Calculations on an O atom (bonded to 1 In and 3 Zn; 3.66 Å from the defect) at interstitial H (charge -1; as a hydroxyl; nearest metals Zn at 2.5 Å, Ga at 2.7 Å, Zn at 2.7 Å, In at 2.9 Å and In at 2.9 Å) in amorphous In-Ga-Zn-O (In:Ga:Zn = 2:1:3) with HSE06 on r2SCAN geometries (remark: such values missed their lab check; a learned potential made the glass; it may ionize in a larger cell; metals trap two of the electrons, and in HSE06 such forms are almost never as stable as charge +1; includes a lasting rearrangement of the glass) yield a C_Q (e²qQ/h) of ¹⁷O of -2.99 MHz.
With DFT (r2SCAN), we obtain for an O atom (bonded to 2 In and 1 Ga; 3.46 Å from the defect) at interstitial H (charge -1; as a hydroxyl; nearest metals Ga at 2.4 Å, Ga at 2.5 Å, Zn at 2.5 Å, In at 2.7 Å and In at 2.7 Å) in amorphous In-Ga-Zn-O (In:Ga:Zn = 3:2:1) (remark: such values missed their lab check; a learned potential made the glass; it may ionize in a larger cell; metals trap two of the electrons, and in HSE06 such forms are almost never as stable as charge +1) a C_Q (e²qQ/h) of ¹⁷O of 4.39 MHz and an EFG asymmetry parameter η of 0.43.
Calculations on an O atom (bonded to 1 Ga and 3 Zn; 3.06 Å from the defect) at an O vacancy holding one H (charge +1; as H on metal; the missing O was bonded to 1 Ga and 2 Zn; nearest metals Zn at 1.7 Å, Zn at 2.0 Å, Ga at 2.9 Å, Ga at 3.0 Å and Ga at 3.4 Å) in non-crystalline Ga-Zn oxide of metal composition Ga:Zn = 1:1 with HSE06 on r2SCAN geometries (remark: such values missed their lab check; a learned potential made the glass) yield a C_Q (e²qQ/h) of ¹⁷O of 3.89 MHz.
With LAK on r2SCAN geometries, we obtain for an O atom (bonded to 1 In and 3 Ga; 3.63 Å from the defect) at interstitial H (charge +1; as a hydroxyl; nearest metals In at 2.3 Å, In at 2.6 Å, In at 2.7 Å, In at 2.7 Å and Ga at 3.0 Å) in non-crystalline In-Ga oxide of metal composition In:Ga = 2:1 (remark: such values missed their lab check; a learned potential made the glass) a C_Q (e²qQ/h) of ¹⁷O of 2.44 MHz.